Computed values

With PBEsol, we obtain for the (100) surface of RhNiAs in P4/nmm (3.6 Å film) a density of states within about 0.2 eV of the Fermi level of 0.808 states/eV per atom.
With PBEsol, we obtain for a neutral O vacancy (next to 6 Mg) in Mg3Zn2O5 in R-3m (40-atom cell) a calculated widest gap near the Fermi level of 0.907 eV and a calculated gap between filled and empty levels of 0.314 eV.
Calculations on a (0 0 1) slab of Mg$_2$ZnSi$_2$ (magnesium zinc silicide) in P2/c (thickness t = 16.7 Å) with PBE yield a density of states within about 0.2 eV of the Fermi level of 0.202 states/eV per atom.
With PBE+D3(BJ), we obtain for a nanosheet of α-SnO in P4/nmm (4-layer slab) an ionization potential of 4.2 eV. When SnO (P4/nmm) is measured, the ionisation energy is 4.65 eV (film, p-type, measured in air, photoelectron spectroscopy in air).
Calculations on a thin film exposing the (101) face of intermetallic Al$_2$Cu (with a thickness of about 8 Å) with PBEsol yield a work function of 4.5 eV.
Calculations on a thin film exposing the (110) face of intermetallic RuNiAl$_2$ (thickness ≈ 10 Å, Ge substituted for the outermost Al) with PBEsol yield a mean distance to the nearest neighbour of 2.500 Å, a height between the outermost atoms of 8.480 Å and a distance from a replaced site to the nearest atom of the rest of the film of 2.517 Å.
Calculations on Ge$_2$BiSbTe$_5$ in Cm with PBE yield a volume of 33 Å³ per atom.
Calculations on a (11-20) slab of Ga$_3$Al$_2$Sb$_5$ (gallium aluminum antimonide) in R3m (thickness t = 6.5 Å) with PBE (remark: doubtful) yield a work function of 4.7 eV.